Relaxed structures from a DFT study of the gas-phase ligand exchange TaH(CH3)2Cl2 + BH3 → TaH2(CH3)Cl2 + BH2CH3

They can include metastable forms and fragments. Learned potentials proposed many of the starting structures.

The products' complex (1 B, 2 C, 2 Cl, 10 H and 1 Ta atoms, singlet), relaxed in ωB97X-D3(BJ):
16
pbc="F F F"
Ta -0.417 -0.078 -0.812
C -2.395 -0.058 -1.665
H -2.917 0.899 -1.501
H -2.271 -0.208 -2.754
H -3.031 -0.866 -1.27
C 2.047 0.137 2.085
H 1.43 0.296 2.984
H 2.756 0.977 2.012
H 2.64 -0.778 2.242
Cl -0.074 -2.215 -1.582
Cl 0.191 1.724 -2.101
H -1.522 0.168 0.505
B 1.175 0.024 0.781
H 0.27 -0.891 0.826
H 1.722 -0.157 -0.328
H 0.396 1.028 0.577

The reactants' complex (1 B, 2 C, 2 Cl, 10 H and 1 Ta atoms, singlet), relaxed in ωB97X-D3(BJ):
16
pbc="F F F"
Ta 0.281 -0.063 0.487
C -1.444 -1.283 0.999
H -1.28 -1.656 2.025
H -2.385 -0.709 0.995
H -1.556 -2.156 0.337
C -0.853 0.126 -1.341
H -1.832 0.56 -1.077
H -0.392 0.734 -2.129
H -1.044 -0.888 -1.73
Cl -0.334 1.296 2.24
Cl 1.536 -1.973 0.762
H 1.687 0.181 -0.957
B 1.929 1.251 -0.335
H 2.173 0.862 0.828
H 0.783 1.766 -0.238
H 2.733 1.95 -0.865

An intermediate (1 B, 2 C, 2 Cl, 10 H and 1 Ta atoms, singlet), relaxed in ωB97X-D3(BJ):
16
pbc="F F F"
Ta 0.415 -0.185 -1.008
C -1.295 -1.289 -0.276
H -1.93 -0.76 0.448
H -0.998 -2.263 0.141
H -1.889 -1.488 -1.187
C 0.449 0.336 1.476
H 1.325 0.65 2.061
H 0.689 -0.714 1.193
H -0.434 0.249 2.125
Cl 0.047 0.939 -2.975
Cl 1.071 -2.154 -2.043
H 2.056 -0.299 -0.431
B 0.162 1.545 0.404
H -0.819 1.245 -0.345
H 0.037 2.635 0.871
H 1.114 1.553 -0.454
